PBE+D3(BJ) predicts that a 2D sheet of 1T-titanium diselenide (2-layer slab) has a cleavage energy E_cl of 0.6 J/m^2. PBE+D3(BJ) gives a 2D sheet of Bi2Te3-type diindium tritelluride in R-3m, rhombohedral (3-layer slab) a cleavage energy E_cl of 0.5 J/m^2.